First-principles data

## Fd-3m Si(100) on R-3 CaPtF6(11-20)
r2SCAN+rVV10 with HSE06 band edges results
VBM of Si relative to CaPtF6: 3.47 eV
CBM of Si relative to CaPtF6: -0.0605 eV

## Ba3Nb2O8(01-12) on a BaHfN2(001) substrate
r2SCAN+rVV10 with HSE06 band edges results
VBM of Ba3Nb2O8 relative to BaHfN2: -4.08 eV
CBM of Ba3Nb2O8 relative to BaHfN2: -0.0276 eV

## hexagonal BN(0001) on a Ba2ZrO4(001) substrate, fit 2
r2SCAN+rVV10 with HSE06 band edges results
VBM of BN relative to Ba2ZrO4: -1.40 eV
CBM of BN relative to Ba2ZrO4: -0.492 eV

## P63/mmc WSe2(0001) on F-43m BeSe(110)
r2SCAN+rVV10 with HSE06 band edges results
VBM of WSe2 relative to BeSe: 1.33 eV
CBM of WSe2 relative to BeSe: -0.591 eV

## Pm-3m CsBr(110) on F-43m ZnTe(110)
r2SCAN+rVV10 with HSE06 band edges results
VBM of CsBr relative to ZnTe: -0.928 eV
CBM of CsBr relative to ZnTe: 2.60 eV

## F-43m SiC(110) on F-43m TmNiSb(110)
r2SCAN+rVV10 with HSE06 band edges results
remark: 4f levels left out
VBM of SiC relative to TmNiSb: -1.61 eV
CBM of SiC relative to TmNiSb: 0.227 eV

## LaOBr(001) on a Sr4P2O(001) substrate
r2SCAN+rVV10 with HSE06 band edges results
VBM of LaOBr relative to Sr4P2O: -3.84 eV
CBM of LaOBr relative to Sr4P2O: -0.720 eV

## hexagonal CdS(11-20) on a CdTe(110) substrate
r2SCAN+rVV10 with HSE06 band edges results
VBM of CdS relative to CdTe: -1.01 eV
CBM of CdS relative to CdTe: -0.112 eV
lab value: the interface of CdTe with CdS: valence band offset 0.94 eV (in size), conduction band offset 0.03 eV (CdTe's edge is the higher, approximate, actual solar-cell interface)

## PbS(100) on a CsF(100) substrate
r2SCAN+rVV10 with HSE06 band edges results
VBM of PbS relative to CsF: 3.99 eV
CBM of PbS relative to CsF: -2.91 eV

## Fd-3m C(110) on Pcca BiGaO3(001), fit 2
r2SCAN+rVV10 with HSE06 band edges results
VBM of C relative to BiGaO3: -0.0168 eV
CBM of C relative to BiGaO3: 2.35 eV

## KCl(100) on a SrMg2As2(10-11) substrate
r2SCAN+rVV10 with HSE06 band edges results
VBM of KCl relative to SrMg2As2: -4.14 eV
CBM of KCl relative to SrMg2As2: 0.593 eV

## Ge(111) on a trigonal La2O3(01-11) substrate, fit 2
r2SCAN+rVV10 with HSE06 band edges results
VBM of Ge relative to La2O3: 3.37 eV
CBM of Ge relative to La2O3: -1.24 eV